1. hexagonal yttrium disilicide: HSE06 (remark: doubtful: it includes the strain energy of another functional's geometry) ΔHf -0.54 eV per atom
2. Mg2Ni3Si in R-3m: MS2 DOS within ~0.2 eV of EF 0.377 states/eV per atom